{"compound": "MgMnO2", "space_group": "R3m", "method": "DFT-PBE", "E_f [eV per atom]": -1.95}
{"compound": "Sn5Ge11", "space_group": "Pm", "method": "DFT (LDA)", "remark": "doubtful: it includes the strain energy of another functional's geometry", "E_f [eV per atom]": 0.09}
{"compound": "Al3PAsSb", "space_group": "P3m1", "method": "DFT (LDA)", "E_f [eV per atom]": -0.39}
{"compound": "Na2ZnSnO4", "space_group": "P-1", "method": "MACE-MPA-0+D3(BJ) (machine-learned potential)", "E_f [eV per atom]": -1.86}
{"compound": "Ti3Ta2Co4Cu", "space_group": "P4mm", "method": "DFT-PBEsol", "E_f [eV per atom]": -0.23}
{"compound": "Ga3PAs2", "space_group": "I-4m2", "method": "DFT (LDA)", "E_f [eV per atom]": -0.34}
{"compound": "PtAu", "space_group": "P-6m2", "method": "PET-MAD-S 1.6 (machine-learned potential)", "E_f [eV per atom]": 0.06}
{"compound": "CdZn4S5", "space_group": "R3m", "method": "DFT-PBEsol", "E_f [eV per atom]": -0.76}
{"compound": "4H-SiC", "system": "P63mc before relaxation", "method": "DFT-PBEsol", "remark": "doubtful: it includes the strain energy of another functional's geometry", "E_f [eV per atom]": -0.27, "lab value": "formation enthalpy -66.6 kJ/mol (4H)"}
{"compound": "TaReS2Te2", "space_group": "P3m1", "method": "r2SCAN+rVV10", "remark": "doubtful: it includes the strain energy of another functional's geometry", "E_f [eV per atom]": -0.44}
{"compound": "NaAlV3O8", "space_group": "Cm", "method": "PBE+U", "E_f [eV per atom]": -2.62}
{"compound": "Na2BaSi4", "space_group": "Ima2", "method": "DFT-PBEsol", "remark": "doubtful: it includes the strain energy of another functional's geometry", "E_f [eV per atom]": -0.21}